Calculated properties

| crystal | symmetry | method | remark | calculated E_gap [eV] | experiment |
|---|---|---|---|---|---|
| GdAl7Nb8O32 | Pm, No. 6 | HSE06 hybrid DFT | - | 4.9 | - |
| NaInS2 | R-3m, No. 166 | evGW0 | - | 3.5 | band gap = 2.3 eV |
| Tl2TeO6 | P321, No. 150 | HSE06 hybrid DFT | - | 1.0 | - |
| Cu3AuTiS4 | P-43m | HSE06 hybrid DFT | - | 2.2 | - |
| Cu10Ge3 | C2/m, No. 12 | r2SCAN meta-GGA | - | 0.0 | - |
| BaCd2Te3 | Pmn21, No. 31 | r2SCAN+rVV10 | - | 1.5 | - |
| cubic BTO | Pm-3m, No. 221 | HSE06 hybrid DFT | - | 3.2 | band gap = 3.41 eV (thermal gap from high-temperature equilibrium conductivity (above 600 C), conductivity minimum vs PO2) |
| Be3SiPS2Br3 | I212121, No. 24 | r2SCAN+rVV10 | - | 3.3 | - |
| KSr2HfTi2ON5 | P4/nmm | HSE06 hybrid DFT | - | 2.0 | - |
| CsSbN2 | Pbca, No. 61 | r2SCAN+rVV10 | - | 1.7 | - |
| Li2Ca5(CO3)6·2H2O | P21/c, No. 14 | HSE06+D3 | - | 6.5 | - |
| Ba7Cu4PdIr4O24 | Cmm2 | r2SCAN+U | - | 0.4 | - |
| PrNi3 | R-3m | r2SCAN meta-GGA | 4f levels left out | 0.0 | - |
| Sr16AcBi7Sc7TaO48 | P-1 | HSE06 hybrid DFT | - | 3.4 | - |
| Sc17Zr18Re | C2, No. 5 | DFT (PBEsol) | - | 0.0 | - |
| Al2W3N6 | P6322, No. 182 | r2SCAN meta-GGA | - | 0.8 | - |
| K2Zn13Se14 | P-4m2 | HSE06 hybrid DFT | - | 2.2 | - |
| Li3Pr4ScMo8O32 | C2, No. 5 | r2SCANh | 4f levels left out | 1.5 | - |
| Li3CuO3 | P42/mnm, No. 136 | r2SCAN+rVV10 | - | 1.6 | Li3CuO3 (phase not stated): band gap = 0.88 eV (298 K, n-type) |
| Bi3NbO7 | C2221, No. 20 | HSE06 hybrid DFT | - | 3.1 | - |
| SrPd5Pt3TlSi8 | Pm | r2SCAN meta-GGA | - | 0.0 | - |
| ordered HgTe0.25S0.75 | Pmn21, No. 31 | HSE06 hybrid DFT | - | 0.3 | - |
| molybdenum dioxide (MoO2) | Pnma, No. 62 | HSE06 hybrid DFT | - | 1.6 | - |
| BaNd2In2O7 | P42/mnm, No. 136 | HSE06 hybrid DFT | 4f levels left out | 4.1 | - |
| KSi8As3 | C2/m, No. 12 | r2SCAN meta-GGA | - | 1.0 | - |
| BeGa2Te4 | I-4, No. 82 | DD-r2SCANH with spin-orbit coupling | - | 1.4 | - |
| CeHf3O8 | P1 | HSE06 hybrid DFT | - | 3.7 | - |
| Pd2Nb5Mo2N6 | P3m1, No. 156 | r2SCAN+rVV10 | - | 0.0 | - |
| Y5Pd14 | C2/m, No. 12 | r2SCAN meta-GGA | - | 0.0 | - |
| CaCuSF | P4/nmm, No. 129 | HSE06 hybrid DFT | - | 2.9 | - |
| K2MgZnAs2 | Ibam | HSE06 hybrid DFT | - | 1.7 | - |
| TiGeF6 | P1, No. 1 | r2SCAN meta-GGA | - | 3.7 | - |